When the (100) surface of YScInN3 [P4/nmm] (9.9 Å film) is calculated with r²SCAN+rVV10, the E_vac − E_CBM is 3.10 eV. When the (10-11) facet of BaMg2P2O8 [P-3] (film thickness 12.0 Å) is calculated with r²SCAN, the E_vac − E_CBM is 1.70 eV. We ran SCAN+rVV10 on the (010) facet of BaAgBiSe3 (barium silver bismuth selenide) [P2_1/m] (film thickness 4.3 Å) and found that its E_vac − E_CBM is 3.03 eV. We ran TASK on the (010) surface of In2AlAs2Sb [Cm] (4.3 Å film) and found that its E_vac − E_CBM is 3.12 eV. When the (11-20) surface of SrPtO3 [R-3] (8.3 Å film) is calculated with r²SCAN+D3(BJ), the E_vac − E_CBM is 3.64 eV. We ran r²SCAN on an atomically thin sheet of AuInTe2 (gold indium telluride) and found that its E_vac − E_CBM is 3.86 eV. When the (100) facet of CaNi2O5 (calcium nickel oxide) [Pmmn] (film thickness 7.2 Å) is calculated with HSE, the E_vac − E_CBM is 4.26 eV. We ran HSE on the (110) surface of Rb4HfTe4 [I-42m] (15.7 Å film) and found that its E_vac − E_CBM is 1.67 eV. When the (100) facet of Cu2InAlTe4 (copper indium aluminum telluride) [I-42m] (film thickness 12.2 Å) is calculated with WC, the E_vac − E_CBM is 3.65 eV. We ran r²SCAN on the (110) surface of Sr2Ta2O7 [C2/m] (16.7 Å film) and found that its E_vac − E_CBM is 1.75 eV. When the (100) surface of Pd2NiF8 [C2/m] (8.9 Å film) is calculated with HSE (remark: not the ground state; doubtful), the E_vac − E_CBM is 7.35 eV. We ran vdW-DF3-opt1 on the (11-20) facet of BiInO3 (bismuth indium oxide) [R3c] (film thickness 11.7 Å) and found that its E_vac − E_CBM is 3.90 eV. We ran r²SCAN+D3(BJ) on an atomically thin sheet of ordered InSe0.75S0.25 [Pm] (1-layer) (remark: doubtful) and found that its E_vac − E_CBM is 4.20 eV. When an atomically thin sheet of orthorhombic SiAs2 [Pbam] (1-layer) is calculated with rVV10, the E_vac − E_CBM is 4.01 eV. We ran r²SCAN on the (110) facet of Ca3SnSe4 (calcium tin selenide) [P4/mmm] (film thickness 11.8 Å) and found that its E_vac − E_CBM is 2.54 eV. When the (100) surface of Hg3SSe2 [Cmc21] (6.4 Å film) is calculated with HLE17, the E_vac − E_CBM is 5.41 eV. We ran GGA-PBEsol on the (11-20) facet of ordered Mg0.2Cd0.8Te [R3m] (film thickness 6.9 Å) and found that its E_vac − E_CBM is 3.66 eV. We ran HISS on the (100) facet of Mg4MnSTe4 [I-4] (film thickness 9.8 Å) and found that its E_vac − E_CBM is 3.81 eV. We ran DFT-LDA on the (110) surface of In2AsSb [I-42d] (11.2 Å film) and found that its E_vac − E_CBM is 4.40 eV. We ran HSE06+D3(BJ) on an atomically thin sheet of Ca2HgBr6 (calcium mercury bromide) [C2/m] (2 layers thick) and found that its E_vac − E_CBM is 4.60 eV. When a sheet of PdGeSe4 [P2/m] (1 layer) is calculated with HSE06+D3(BJ), the E_vac − E_CBM is 5.12 eV. Experiment gives BaTiO3 (phase not stated) an electron affinity of 3.82 eV (conduction band minimum relative to vacuum). When the (001) surface of BaTiO3 [C2/c] (11.9 Å film) is calculated with r²SCAN, the E_vac − E_CBM is 1.36 eV. We ran HISS+SOC on the (110) facet of Cs2TiF6 (cesium titanium fluoride) [Fm-3m] (film thickness 6.4 Å) and found that its E_vac − E_CBM is 2.14 eV. When the (11-20) facet of TaWN2 (tantalum tungsten nitride) [P3m1] (film thickness 7.5 Å) is calculated with r²SCAN, the E_vac − E_CBM is 3.77 eV. When the (001) surface of scheelite-type ScVO4 [I41/a] (5.3 Å film) is calculated with r²SCAN, the E_vac − E_CBM is 4.84 eV. When the (100) facet of InGaNSb [Pmn2_1] (film thickness 9.6 Å) is calculated with r²SCAN, the E_vac − E_CBM is 4.28 eV. We ran HSE on the (10-10) facet of FrSnAs (francium tin arsenide) [P6_3mc] (film thickness 7.3 Å) and found that its E_vac − E_CBM is 2.26 eV. We ran AM05 on the (11-20) surface of CaMg2PBi [P3m1] (8.9 Å film) and found that its E_vac − E_CBM is 2.95 eV. When the (010) facet of BaMo2F8 (barium molybdenum fluoride) [Immm] (film thickness 8.3 Å) is calculated with r²SCAN (remark: not the ground state), the E_vac − E_CBM is 3.42 eV. When the (010) facet of Sr2CdTeO6 [C2/m] (film thickness 11.5 Å) is calculated with mBEEF, the E_vac − E_CBM is 4.61 eV. We ran HLE16 on the (100) surface of Cu2GeS2Te [Imm2] (3.9 Å film) and found that its E_vac − E_CBM is 5.21 eV. We ran GGA-PBEsol on the (001) facet of pseudo-scheelite CsO4I (film thickness 14.4 Å) and found that its E_vac − E_CBM is 4.67 eV.